non-crystalline InGaZnO4 formed by cooling at 270 kelvin per picosecond, O atom (bonded to 2 In and 2 Zn; 3.20 Å from the defect) at interstitial H (charge -1; as a hydroxyl; nearest metals Zn at 2.5 Å, Ga at 2.6 Å, Zn at 2.6 Å, Ga at 2.8 Å and In at 2.8 Å) | r2SCAN (remark: not checked against measurements; a learned potential made the glass; it may ionize in a larger cell; metals trap two of the electrons, and in HSE06 such forms are almost never as stable as charge +1; without the cell's charged background, about 0.2 eV higher per unit of positive charge; with the core hole its sign may differ) | initial-state O 1s binding-energy shift (relative to its element's mean in the defect-free film): -0.16 eV | initial-state O 1s binding-energy shift (relative to the same atom without the defect): 0.10 eV
a-In-Zn-O (cation ratio In:Zn = 1:1), O atom (bonded to 2 In and 2 Zn; 2.96 Å from the defect) at interstitial H (charge -1; as H on metal; nearest metals In at 1.8 Å, In at 2.0 Å, In at 2.9 Å, In at 2.9 Å and In at 3.0 Å) | r2SCAN (remark: not checked against measurements; a learned potential made the glass; usually not the lowest form at this charge; without the cell's charged background, about 0.2 eV higher per unit of positive charge; with the core hole its sign may differ) | initial-state O 1s binding-energy shift (relative to its element's mean in the defect-free film): 0.17 eV | initial-state O 1s binding-energy shift (relative to the same atom without the defect): -0.08 eV
a-In-Ga-O (cation ratio In:Ga = 1:1), O atom (bonded to 2 In and 2 Ga; 3.35 Å from the defect) at interstitial H (charge +1; as a hydroxyl; nearest metals In at 2.7 Å, In at 2.7 Å, In at 2.7 Å, Ga at 3.0 Å and In at 3.3 Å) | r2SCAN (remark: not checked against measurements; a learned potential made the glass; without the cell's charged background, about 0.2 eV higher per unit of positive charge; with the core hole its sign may differ) | initial-state O 1s binding-energy shift (relative to its element's mean in the defect-free film): -0.18 eV | initial-state O 1s binding-energy shift (relative to the same atom without the defect): -0.26 eV
non-crystalline In–Ga–Zn oxide with [In]:[Ga]:[Zn] = 1:2:1, O atom (bonded to 2 In and 1 Ga; 2.89 Å from the defect) at interstitial H (charge +1; as a hydroxyl; nearest metals In at 2.5 Å, Ga at 2.5 Å, In at 2.6 Å, Ga at 3.0 Å and Ga at 3.0 Å) | r2SCAN (remark: not checked against measurements; a learned potential made the glass; includes a lasting rearrangement of the glass; without the cell's charged background, about 0.2 eV higher per unit of positive charge; with the core hole its sign may differ) | initial-state O 1s binding-energy shift (relative to its element's mean in the defect-free film): -0.17 eV | initial-state O 1s binding-energy shift (relative to the same atom without the defect): -0.05 eV
amorphous InGaZn4O7 with an amorphous Al2O3 overlayer, model's only O atom bonded to two Zn, one Al and one In in the amorphous InGaZn4O7 in a stack | PBEsol on HSE06 geometries (remark: atoms' shifts narrowly missed their lab check; one small model of the interface) | initial-state O 1s binding-energy shift (relative to the mean line inside the amorphous InGaZn4O7): 0.22 eV
a-In-Ga-O (cation ratio In:Ga = 1:2), O atom (bonded to 2 In and 2 Ga; 3.28 Å from the defect) at interstitial H (charge -1; as a hydroxyl; nearest metals Ga at 2.4 Å, In at 2.5 Å, In at 2.8 Å, Ga at 2.9 Å and Ga at 3.0 Å) | r2SCAN (remark: not checked against measurements; a learned potential made the glass; it may ionize in a larger cell; metals trap two of the electrons, and in HSE06 such forms are almost never as stable as charge +1; without the cell's charged background, about 0.2 eV higher per unit of positive charge; with the core hole its sign may differ) | initial-state O 1s binding-energy shift (relative to its element's mean in the defect-free film): 0.30 eV | initial-state O 1s binding-energy shift (relative to the same atom without the defect): -0.04 eV
non-crystalline In–Ga–Zn oxide with [In]:[Ga]:[Zn] = 1:1:2, O atom (bonded to 1 Ga and 2 Zn; 2.86 Å from the defect) at an O vacancy holding one H (charge +1; as H on metal; the missing O was bonded to 1 In and 3 Zn; nearest metals Zn at 1.8 Å, In at 2.1 Å, Zn at 2.3 Å, Zn at 2.5 Å and Zn at 3.6 Å) | r2SCAN (remark: not checked against measurements; a learned potential made the glass; without the cell's charged background, about 0.2 eV higher per unit of positive charge; with the core hole its sign may differ) | initial-state O 1s binding-energy shift (relative to its element's mean in the defect-free film): -0.08 eV | initial-state O 1s binding-energy shift (relative to the same atom without the defect): 0.27 eV
non-crystalline In–Ga–Zn oxide with [In]:[Ga]:[Zn] = 3:1:1, O atom (bonded to 1 Ga and 2 Zn; 2.70 Å from the defect) at an O vacancy (charge 0; the missing O was bonded to 1 In and 3 Zn; nearest metals In at 1.2 Å, Zn at 2.0 Å, Zn at 2.4 Å, Zn at 2.8 Å and Zn at 3.3 Å) | r2SCAN (remark: not checked against measurements; a learned potential made the glass; with the core hole its sign may differ) | initial-state O 1s binding-energy shift (relative to its element's mean in the defect-free film): 0.11 eV | initial-state O 1s binding-energy shift (relative to the same atom without the defect): 0.33 eV
non-crystalline In–Ga–Zn oxide with [In]:[Ga]:[Zn] = 10:1:1, O atom (bonded to 4 In; 3.42 Å from the defect) at an O vacancy holding two H (charge 0; as two H on metals; the missing O was bonded to 3 In and 1 Zn; nearest metals In at 2.1 Å, In at 2.2 Å, Zn at 2.3 Å, In at 3.1 Å and In at 3.2 Å) | r2SCAN (remark: not checked against measurements; a learned potential made the glass; with the core hole its sign may differ) | initial-state O 1s binding-energy shift (relative to its element's mean in the defect-free film): -0.21 eV | initial-state O 1s binding-energy shift (relative to the same atom without the defect): -0.18 eV
non-crystalline In–Ga–Zn oxide with [In]:[Ga]:[Zn] = 3:1:2, O atom (bonded to 4 In; 3.11 Å from the defect) at interstitial H (charge +1; as a hydroxyl; nearest metals Zn at 2.2 Å, Ga at 2.5 Å, In at 2.6 Å, In at 2.9 Å and In at 2.9 Å) | r2SCAN (remark: not checked against measurements; a learned potential made the glass; without the cell's charged background, about 0.2 eV higher per unit of positive charge; with the core hole its sign may differ) | initial-state O 1s binding-energy shift (relative to its element's mean in the defect-free film): 0.07 eV | initial-state O 1s binding-energy shift (relative to the same atom without the defect): 0.16 eV
non-crystalline In–Ga–Zn oxide with [In]:[Ga]:[Zn] = 2:1:1, O atom (bonded to 2 In, 1 Ga and 1 Zn; 2.63 Å from the defect) at an O vacancy (charge +2; the missing O was bonded to 2 In and 2 Ga; nearest metals In at 2.2 Å, In at 2.5 Å, Ga at 2.5 Å, Ga at 2.6 Å and In at 3.0 Å) | r2SCAN (remark: not checked against measurements; a learned potential made the glass; includes a lasting rearrangement of the glass; without the cell's charged background, about 0.2 eV higher per unit of positive charge; with the core hole its sign may differ) | initial-state O 1s binding-energy shift (relative to its element's mean in the defect-free film): 0.05 eV | initial-state O 1s binding-energy shift (relative to the same atom without the defect): 0.42 eV
a-In-Ga-O (cation ratio In:Ga = 1:5), O atom (bonded to 3 Ga; 3.83 Å from the defect) at an O vacancy (charge +2; the missing O was bonded to 3 Ga; nearest metals Ga at 2.0 Å, Ga at 2.2 Å, Ga at 2.3 Å, Ga at 3.2 Å and Ga at 3.9 Å) | r2SCAN (remark: not checked against measurements; a learned potential made the glass; without the cell's charged background, about 0.2 eV higher per unit of positive charge; with the core hole its sign may differ) | initial-state O 1s binding-energy shift (relative to its element's mean in the defect-free film): 0.81 eV | initial-state O 1s binding-energy shift (relative to the same atom without the defect): -0.19 eV
amorphous In-Ga-Zn oxide (In:Ga:Zn = 1:1:4), O atom (neighbours Ga at 1.85 Å (which has 3 O), Ga at 1.90 Å (4 O), In at 2.14 Å (5 O); 2.93 Å from the defect) at an O vacancy holding one H (charge -1; as H on metal; the missing O was bonded to 1 Ga and 3 Zn; nearest metals Ga at 1.7 Å, Zn at 2.0 Å, Zn at 2.5 Å, Zn at 2.6 Å and Zn at 3.3 Å) | r2SCAN (remark: not checked against measurements; a learned potential made the glass; it may ionize in a larger cell; metals trap two of the electrons, and in HSE06 such forms are almost never as stable as charge +1; includes a lasting rearrangement of the glass; without the cell's charged background, about 0.2 eV higher per unit of positive charge; with the core hole its sign may differ) | initial-state O 1s binding-energy shift (relative to its element's mean in the defect-free film): -0.30 eV | initial-state O 1s binding-energy shift (relative to the same atom without the defect): -0.56 eV
non-crystalline In–Ga–Zn oxide with [In]:[Ga]:[Zn] = 4:1:1, O atom (bonded to 1 In and 2 Ga; 2.62 Å from the defect) at an O vacancy holding one H (charge -1; as H on metal; the missing O was bonded to 4 In; nearest metals Ga at 1.7 Å, In at 1.7 Å, In at 1.8 Å, In at 3.2 Å and Zn at 3.6 Å) | r2SCAN (remark: not checked against measurements; a learned potential made the glass; it may ionize in a larger cell; metals trap two of the electrons, and in HSE06 such forms are almost never as stable as charge +1; without the cell's charged background, about 0.2 eV higher per unit of positive charge; with the core hole its sign may differ) | initial-state O 1s binding-energy shift (relative to its element's mean in the defect-free film): -0.28 eV | initial-state O 1s binding-energy shift (relative to the same atom without the defect): 0.05 eV
amorphous In-Ga oxide (In:Ga = 3:1), O atom (bonded to 4 In; 2.71 Å from the defect) at an O vacancy (charge +2; the missing O was bonded to 4 In and 1 Ga; nearest metals Ga at 2.2 Å, In at 2.2 Å, In at 2.4 Å, In at 2.5 Å and In at 2.6 Å) | r2SCAN (remark: not checked against measurements; a learned potential made the glass; includes a lasting rearrangement of the glass; without the cell's charged background, about 0.2 eV higher per unit of positive charge; with the core hole its sign may differ) | initial-state O 1s binding-energy shift (relative to its element's mean in the defect-free film): 0.43 eV | initial-state O 1s binding-energy shift (relative to the same atom without the defect): 0.57 eV
a-In-Zn-O (cation ratio In:Zn = 1:3), O atom (bonded to 1 In and 3 Zn; 2.91 Å from the defect) at interstitial H (charge -1; as H on metal; nearest metals Zn at 1.7 Å, Zn at 1.7 Å, Zn at 2.6 Å, Zn at 2.6 Å and Zn at 2.7 Å) | r2SCAN (remark: not checked against measurements; a learned potential made the glass; usually not the lowest form at this charge; without the cell's charged background, about 0.2 eV higher per unit of positive charge; with the core hole its sign may differ) | initial-state O 1s binding-energy shift (relative to its element's mean in the defect-free film): -0.28 eV | initial-state O 1s binding-energy shift (relative to the same atom without the defect): -0.35 eV